harmonic transition-state theory on optB88-vdW//rev-vdW-DF2 predicts that CH3OH* → CH3O* + H* on acac-precovered Rh(111) (1.9 acac/nm²) (1.57 nm² cell, acac: acetylacetonate) (remark: the same calculation in rev-vdW-DF2 missed its lab check on clean surfaces' barriers; the barrier may be too high, as the path starts above the reactants' lowest state; any barrier to entering the layer is left out) has a log10 of the reactive sticking probability at 300 °C, assuming no blocking by the layer of -3.1.

rev-vdW-DF2 predicts that F* on Si-terminated tetragonal WSi2(112) pre-covered with 9.6 F nm⁻² (1.24 nm² of surface per periodic cell) (remark: the surface itself rearranges; may include a further rebuilding of the surface) has a shortest F–Si bond length between adsorbate and surface of 1.61 Å.

rev-vdW-DF2//r2SCAN+rVV10 gives the reaction ZrCl3* + F* → Zr vacancy + ZrFCl3(g) at a top Zr atom (originally bonded to 6 F; already out on the surface, 6.4 Å from its lattice site) on fluorinated m-ZrO2(-111), F areal density 18.0 × 10¹⁴ cm⁻² (surface: rebuilt, cell area: 1.33 nm²) (remark: not checked against measurements; the surface has many rebuilt forms, and lower ones may exist; the surface is metastable, as it has a lower form) a desorption energy (E_des) of the etch product of 1.90 eV.

rev-vdW-DF2 predicts that the band of the Si-O stretch of OH bonded to Hf and Si (one mode per cell) at the reacting site before the step O-HfCl3* + NH3 → O-HfCl2(NH2)* + HCl (earlier: HfCl4 binds at O-H and loses Cl as HCl) on alpha-cristobalite SiO2 (101) surface carrying 4.9 × 10¹⁴ single silanols/cm² (cell covering 1.6 square nanometres) has a mean length of the bonds involved in the stretch of 1.688 Å.

PBEsol on HSE06 geometries gives an Ir_Ti center in antiferrodistortive SrTiO3 (charge +1, spin 1, about C1 symmetry, nucleus: O with 1 Ir at 1.96 Å, 1 Ti at 2.00 Å and 2 Sr at 2.65 to 2.75 Å, 1.96 Å from the atom with the most spin, mean of 2 alike) (remark: some of the distortion may be the host's own) an isotropic hyperfine parameter a for ¹⁷O of -0.94 MHz, a ¹⁷O dipolar hyperfine coupling T (A∥ = a_iso + 2T) of -5.51 MHz, a ¹⁷O nuclear quadrupole coupling e²Qq/h of -5.50 MHz and a ∫(ρ↑ − ρ↓) dV over the atom's Voronoi cell of 0.075 electrons.

DD-r2SCAN gives the Sr_Hf-Ti_Hf complex in ferroelectric orthorhombic HfO2 (minimum-energy configuration at every charge state) (remark: not checked against measurements) a relaxation volume for q = -2, EF at the VBM of 11.2 Å3, a charge-state -2 relaxation volume, Fermi level pinned to the conduction band edge of 7.6 Å3, a dΔE_f/dε for (001) in-plane biaxial strain (positive in tension), q = -2, εF = 0 at the VBM of -210 meV/% and a strain coefficient of the formation energy for uniaxial stress along [100], tension positive, charge state q = -2, EF = VBM of -37 meV/%.

r2SCAN with HSE06 band edges gives B on P's site in InAl3P4 [P-43m] (an ordered alloy, in the growth that favours it most, with chemical potentials relative to the elements of -0.25 eV for B and -0.76 eV for P) (remark: the defect may not keep this charge in a larger cell; not checked against measurements) an energy of formation for net charge +3 with the electron chemical potential at the VBM of 3.98 eV.

RPBE//rev-vdW-DF2 predicts that adsorbed NH2 on Mo(321) with preadsorbed N(CH3)2 at 3.6 per nm² (1.11 nm² of surface per periodic cell) (remark: the same calculation in rev-vdW-DF2 missed its lab check on clean surfaces) has a ΔEf [NH3(g)/H2(g) reference] of -0.47 eV and a change in adsorbate binding energy from the clean surface (positive = weakened, negative = strengthened) of 0.85 eV.

PBEsol ΔSCF on HSE06 geometries predicts that an Al atom (bonded to 5 O at 1.71 to 2.10 Å; 3.3 Å from the defect's centre; 0.9 Å into the amorphous Al2O3 from the interface) at an O vacancy with added F (charge +1; 0.1 Å into the amorphous Al2O3 from the interface) in a stack of amorphous HfO2 film on amorphous Al2O3 (remark: atoms' shifts narrowly missed their lab check; one small model of the interface; includes a wider rearrangement of the stack; atoms move off their sites; the frozen core made Al's shifts 12% off in test molecules) has an EB(Al 2p, with defect) − EB(Al 2p, same atom without defect) of 0.04 eV, an initial-state part of the defect-induced Al 2p BE shift (same atom, with vs. without the defect) of 0.04 eV and a final-state contribution to the Al 2p core-level shift relative to the same atom without the defect of 0.00 eV.

PBEsol on r2SCAN+rVV10 geometries gives Sr-site co-doped Ruddlesden-Popper Sr4Ti3O10 (1 La + 1 Na per 2-formula-unit cell) (lowest-energy arrangement among those sampled, no residual stress, space group P1, a ≤ b on the ideal Ruddlesden-Popper lattice) (remark: not checked against measurements; the Ruddlesden-Popper cell can't hold tilts that may lower it) an average Born effective charge of La along the a axis of 4.31 e, a mean Born effective charge Z*bb of La of 4.07 e, a mean Z*cc(La) of 3.73 e, an average Born effective charge of Ti along the a axis of 6.87 e, a mean Born effective charge Z*bb of Ti of 6.85 e and a mean Z*cc(Ti) of 5.68 e.

r2SCAN ΔSCF gives Ge on Y's site next to interstitial H in cubic Y2O3 [Ia-3] (charge +2, on the Y site with 6 O at 2.25 to 2.33 Å, atom: Ge with 4 O at 1.80 to 1.83 Å, part of the defect) (remark: such values missed their lab check) a Ge 2p core-level shift with respect to Ge_Y in the +1 charge state of 0.28 eV, an initial-state term of ΔEB(Ge 2p) (reference: Ge on the Y site, defect charge +1) of 0.26 eV and a final-state relaxation contribution to the Ge 2p BE shift (reference: Ge on the Y sublattice at charge +1) of 0.02 eV.

HSE06 predicts that O vacancy with added H near the amorphous La2O3/amorphous SiO2 interface (1.8 Å into the a-La2O3 from interface 1) (remark: one site in one model; the passivant doesn't stay bonded at the defect) has a net spin polarization N↑ − N↓ in charge state +3 of 0.00 μ_B, a H–O bond length, the shortest bond of the H atom, in charge state +3 of 1.006 Å and a net atomic charge on the H atom from IAO population analysis, charge state +3 of 0.34 e.

r2SCAN predicts that an O atom (bonded to 2 In and 2 Zn; to 1 In and 3 Zn without the defect; 2.54 Å from the defect) at interstitial H (charge -1; as a hydroxyl; nearest metals Zn at 2.3 Å, In at 2.5 Å, Zn at 2.5 Å, Zn at 2.7 Å and In at 3.0 Å) in amorphous ternary oxide containing indium and zinc in a mole ratio of 1 to 1 (remark: not checked against measurements; a learned potential made the glass; it may ionize in a larger cell; metals trap two of the electrons, and in HSE06 such forms are almost never as stable as charge +1; includes a lasting rearrangement of the glass; without the cell's charged background, about 0.2 eV higher per unit of positive charge; with the core hole its sign may differ) has an O 1s XPS binding energy shift (initial-state approximation) referenced to the mean of all O sites in the defect-free film of 0.24 eV and a defect-induced initial-state shift in the O 1s binding energy of the same atom of -0.10 eV.

RPBE on rescaled r2SCAN geometries gives B trapped at a vacancy of Mo in MoSi2 [I4/mmm] (B next to 4 Si and 3 Mo) (remark: not checked against measurements) a binding energy of interstitial boron to the vacancy excluding ZPE (positive for attraction) of 0.65 eV and a vacancy trap binding energy for the boron interstitial (attraction positive, r2SCAN ZPVE included) of 0.65 eV.

RPBE ΔSCF on r2SCAN+rVV10 geometries gives a surface Ta atom (bonded to 5 N and H, and to C of the adsorbate; 0.6 Å below the adsorbate-free surface's top heavy atom) beside intact adsorbed GaEt3 on clean, distorted cubic TaN(100) surface (adsorbed at a surface density of 0.65 × 10¹⁴ per cm²) (remark: its lab check passed, but had no case like this; the thin slab distorts; the surface is metastable, as it has a lower form; the slab is probably too thin, so it may be 0.4 eV off; its calibration, in a metal, may not carry over) a Ta 4f7/2 binding energy (referenced to the Fermi level, calibrated to one measured line) of 23.81 eV.

r2SCAN gives an O atom (bonded to 4 In; 3.34 Å from the defect) at interstitial H (charge -1; as a hydroxyl; nearest metals In at 2.6 Å, In at 2.6 Å, In at 2.8 Å, In at 2.9 Å and Zn at 2.9 Å) in amorphous In-Ga-Zn oxide (In:Ga:Zn = 10:1:1) (remark: such values missed their lab check; a learned potential made the glass; metals trap two of the electrons, and in HSE06 such forms are almost never as stable as charge +1; includes a lasting rearrangement of the glass) a NQCC C_Q for ¹⁷O of 3.01 MHz and an asymmetry parameter η of the electric field gradient tensor of 0.10.

r2SCAN+rVV10 predicts that one triplet O2 molecule in a-Zr2Al2O7 (at the migration bottleneck of one glass model, centred 1.18 Å from the nearest atom before gas insertion, tightest contact 1.89 Å from guest O to host Al) (remark: not checked against measurements; a learned potential made the glass; bonds of the glass change; the search can miss sites where the gas takes an electron or reacts; for the intact gas, which may also react with the glass; the gas is partly an ion, which semilocal DFT favours; some of the gas's spin passes to the glass; a lower path may be missing) has a permeation barrier (highest point on the lowest-barrier path through the glass, relative to the free gas) of 5.00 eV, an activation energy for diffusion, from the most stable site to the top of the easiest path through the glass of 3.45 eV and a ΔE_ZPE for the barrier to permeation of 0.07 eV.

r2SCAN ΔSCF on r2SCAN+rVV10 geometries predicts that a Co atom (bonded to N and 3 C, and to 3 Ru of the surface) of intact adsorbed Co(CO)3(NO) on (2×2)-O/Ru(0001) (0.25 ML, hcp hollow) (adsorbed at a surface density of 0.99 × 10¹⁴ per cm²) (remark: not checked against measurements; less sure for a transition metal in a compound) has an EB(Co 2p3/2) + φ(adsorbate-free surface) − EB(Co 2p3/2 of gaseous Co(CO)3(NO), site bonded to N and 3 C) of -2.71 eV, an initial-state part of the Co 2p3/2 shift (relative to Co bonded to N and 3 C in gaseous Co(CO)3(NO), after adding the adsorbate-free surface's work function) of 0.04 eV and a final-state (screening) part of the Co 2p3/2 shift (relative to Co bonded to N and 3 C in gaseous Co(CO)3(NO), after adding the adsorbate-free surface's work function) of -2.75 eV.

r2SCAN + T-matrix and Boltzmann transport gives a Cr_In center in bixbyite In2O3 (C2 In site, q = 0, 3 unpaired spins, 1×10²⁰ defects/cm³) (remark: this method missed its lab check; leaves out scattering by the defect's spin or reorientation) an average inverse phonon lifetime due to defects at 0.5 THz of 0.0082 ns⁻¹, an average inverse phonon lifetime due to defects at 1 THz of 0.13 ns⁻¹, an average inverse phonon lifetime due to defects at 1.5 THz of 0.68 ns⁻¹, an average inverse phonon lifetime due to defects at 2 THz of 2.3 ns⁻¹, an average inverse phonon lifetime due to defects at 3 THz of 15 ns⁻¹ and an average inverse phonon lifetime due to defects at 4 THz of 37 ns⁻¹.

transition-state theory on PBEsol gives an isolated Co adatom at the B-type step (triangular microfacet) on Pd(111) (remark: the same calculation in r2SCAN+rVV10 missed its lab check on barriers; the adatom is metastable, as it's lower once it enters or rearranges the surface) a hopping rate per path along the step edge, at its foot, at 25 °C of 1.4e+07 s⁻¹, a hopping rate per path along the step edge, at its foot, at 100 °C of 1.5e+08 s⁻¹, a hopping rate per path along the step edge, at its foot, at 250 °C of 2.3e+09 s⁻¹ and a hopping rate per path along the step edge, at its foot, at 400 °C of 1.1e+10 s⁻¹.

PBEsol on HSE06 geometries predicts that the Ti_Mg-V_Mg complex in rock salt MgO (charge -2, spin 1, about C2v symmetry, nucleus: O with 6 Mg at 2.10 to 2.12 Å, 4.76 Å from the atom with the most spin, mean of 4 alike) has an isotropic hyperfine parameter a for ¹⁷O of -1.62 MHz, a ¹⁷O dipolar hyperfine coupling T (A∥ = a_iso + 2T) of -0.12 MHz, a ¹⁷O nuclear quadrupole coupling e²Qq/h of 0.06 MHz and a ∫(ρ↑ − ρ↓) dV over the atom's Voronoi cell of 0.001 electrons.

DD-r2SCAN gives the F_i-F_i complex in InGaZnO4 [P2/m] (cation-ordered structure, total magnetic moment 0 μB for q = 0 and 1 μB for q = -1, metastable configuration at q = 0) (remark: a lower electronic state was found; it has rearranged away from the named sites; one charge is never the lowest (negative U); one vibration describes it poorly; such values missed their lab check) an electron–phonon coupling strength (Huang–Rhys factor) in charge state 0, from the geometry of charge state -1 of 78, an effective harmonic phonon energy of the q = 0 potential energy curve in the 0/-1 configuration coordinate diagram of 31 meV and an effective harmonic phonon energy of the q = -1 potential energy curve in the 0/-1 configuration coordinate diagram of 51 meV.

PBEsol ΔSCF on r2SCAN+rVV10 geometries gives a surface Ti atom (bonded to H and 8 Si, and to C of the adsorbate; level with the adsorbate-free surface's top heavy atom) beside intact adsorbed dicobalt hexacarbonyl tert-butylacetylene on clean C54-TiSi2(001) slab (adsorbed at a surface density of 0.64 × 10¹⁴ per cm²) (remark: its lab check passed, but had no case like this; the thin slab distorts; the surface is metastable, as it has a lower form; partly dissociated, with a bond stretched by over 18%) a Ti 2p3/2 binding energy shift relative to the substrate peak of 0.38 eV.

LAK on r2SCAN geometries predicts that an O atom (bonded to 3 Ga and 1 Zn; to 2 Ga and 1 Zn without the defect; 2.42 Å from the defect) at an O vacancy holding one H (charge -1; as H on metal; the missing O was bonded to 2 Ga and 1 Zn; nearest metals Ga at 1.6 Å, Ga at 1.6 Å, Zn at 2.3 Å, Ga at 2.9 Å and Ga at 3.1 Å) in amorphous ternary oxide containing gallium and zinc in a mole ratio of 5 to 1 (remark: such values missed their lab check; a learned potential made the glass; metals trap two of the electrons) has a NQCC C_Q for ¹⁷O of 3.62 MHz.